Calculated properties

When Sb1 Ta1 Te6 V1 (#3) is calculated with r2SCAN+rVV10 (remark: the magnetic order is undecided), the net moment is 0.2 μB per atom.
We ran DFT (r2SCAN) on the copper silicide Cu$_4$Si$_3$ (#115) and found that its net moment is 0.0 μB per atom.
When Ti2VSiP5 (Pnma) is calculated with r2SCAN+rVV10, the net moment is 0.0 μB per atom.
We ran DFT (r2SCAN) on Ge1 Li2 S3 (#36) and found that its net moment is 0.0 μB per atom.
When the vanadium copper silicide VCuSi (#129) is calculated with DFT (r2SCAN), the net moment is 0.0 μB per atom.
When the niobium rhodium boride Nb$_2$Rh$_2$B$_3$ (#62) is calculated with DFT (r2SCAN), the net moment is 0.0 μB per atom.
We ran r2SCAN+U on Ca4NiO5 (Immm) and found that its net moment is 0.0 μB per atom.
We ran DFT (r2SCAN) on the thallium gallium oxide TlGaO$_3$ (#194) and found that its net moment is 0.0 μB per atom.
When the iron rhodium germanide Fe$_3$RhGe$_4$ (#146) is calculated with DFT (r2SCAN), the net moment is 0.0 μB per atom.
We ran DFT (r2SCAN) on the Hf-Nb-Mn compound HfNbMn$_4$ (#160) and found that its net moment is 0.8 μB per atom.
When the yttrium iron gallium carbide YFe$_2$GaC (#63) is calculated with DFT (r2SCAN), the net moment is 0.0 μB per atom.
We ran r2SCAN+rVV10 on As2 Se3 Si3 (#5) and found that its net moment is 0.0 μB per atom.